Simulation summary

| compound | symmetry | system | method | remark | electron band mass [mₑ] | experimental value |
|---|---|---|---|---|---|---|
| monoclinic CBr4 | - | under 8 GPa pressure | r²SCAN+D3(BJ) | - | 1.46 | - |
| CsLiZrF6 | No. 149 | +3% biaxial strain parallel to (0001), zero out-of-plane strain | hybrid DFT (HSE06) | - | 0.66 | - |
| LaLiF4 | No. 123 | - | hybrid DFT (HSE06) | - | 0.78 | - |
| RbLiGeF6 | P312 | - | hybrid DFT (HSE06) | - | 0.63 | - |
| Tl2NbO3F | No. 107 | -0.5% strain applied along the [100] axis | SCAN+rVV10 | doubtful | 0.48 | - |
| NaCaP | F-43m | - | DFT (LDA) | - | 0.69 | - |
| Be2Zn3S5 | No. 160 | at the lattice parameters of Be2Zn3Se5 | DFT (PBEsol) | - | 0.20 | - |
| C6H3F3 | No. 15 | - | DFT (LDA) | - | 3.86 | - |
| Cd3ZnS2Te2 | No. 160 | - | DFT (r2SCAN) | - | 0.12 | - |
| C10H6Te2 | No. 2 | - | rVV10 | doubtful: the cell isn't fully relaxed | 1.58 | - |
| wurtzite ZnO | P63mc | -2.4% biaxial strain in the (10-10) plane | DFT (r2SCAN) | - | 0.19 | unstrained ZnO (wurtzite, P63mc): electron mass 0.24 m_e |
| Au2HgSiS3Se | No. 8 | at the lattice parameters of Ag2HgSiS3Se | DFT (LDA) | doubtful | 0.30 | - |
| Li2ZnGeS4 | No. 39 | - | DFT (r2SCAN) | doubtful | 0.79 | - |
| CO2-III | - | - | rVV10 | - | 0.71 | - |
| InGa2S3 | C2/m | - | r²SCAN+D3(BJ) | - | 0.35 | - |
| SrMn2F6 | No. 162 | - | DFT (PBEsol) | - | 0.53 | - |
| FrKMnF5 | Pmmm | - | r²SCAN+rVV10 | doubtful | 8.91 | - |
| SbOBr | No. 129 | +4.5% biaxial strain parallel to (001), zero out-of-plane strain | rev-vdW-DF2 | - | 0.35 | - |
| PtN2O2 | No. 166 | - | r²SCAN+D3(BJ) | - | 2.96 | - |
| alpha-SrSiO3 | No. 15 | +2.4% strain applied along the [010] axis | DFT (PBEsol) | - | 0.46 | - |
| Pb6Zn4Se2TeS7 | Pm | - | WC | doubtful | 0.37 | - |
| NaAg2InCl6 | No. 146 | - | optB88-vdW | - | 0.38 | - |
| CsICl6 | No. 148 | -4.5% biaxial strain parallel to (0001), zero out-of-plane strain | DFT (PBEsol) | - | 1.09 | - |
| LiCa2AgCl6 | R3 | at 0.5 GPa | N12 | - | 0.57 | - |
| Mg3Zn3S4Se2 | No. 156 | -1% strain applied along the [1-100] axis | DFT (r2SCAN) | - | 0.21 | - |
| YBrClI | No. 2 | uniaxial ε_[010] = +1%, ε⊥ = 0 | r²SCAN+D3(BJ) | - | 1.30 | - |
| CaV2O6 | No. 12 | -1.5% strain applied along the [010] axis | DFT (LDA) | doubtful | 4.50 | - |
| rock-salt RbF | No. 225 | - | WC | - | 0.47 | - |
| C10H22MgN4O16P4 | No. 2 | under 2 GPa pressure | HSE06+D3(BJ) | doubtful | 6.56 | - |
| Ga4Se3S | P63mc | +1.2% uniaxial strain along [1-100] | r²SCAN+D3(BJ) | - | 0.17 | - |
| BaPbF6 | R-3 | - | rev-vdW-DF2 | - | 0.76 | - |
| NaRhS2 | No. 160 | - | hybrid DFT (HSE06) | - | 0.36 | - |